Simulation summary

Calculations on the reaction C2H4* → CH2CH* + H* on Si-terminated TaSi2(10-12) with optB88-vdW//rev-vdW-DF2 (remark: the same calculation in rev-vdW-DF2 missed its lab check) yield an activation energy from the adsorbed reactant of 0.74 eV and an Ea,app (from the gas-phase reactant) of -0.26 eV.

With r²SCAN, we obtain for a Ge dangling bond with three Ge back-bonds in the near-interface region of Ge(001) covered by Al2O3 (0.6 Å into the Ge from interface 2, the lower (001) face of Ge against Al2O3, total charge +1, reaction: Ge-H + H on an anion → bare Ge + H2) (remark: one path at one site in one model; the reactants have a lower arrangement; a lower spin state wasn't relaxed; not checked against measurements) a ΔEIS relative to a lone neutral dangling bond, H2 gas and a hole at Ev of Ge of -1.37 eV.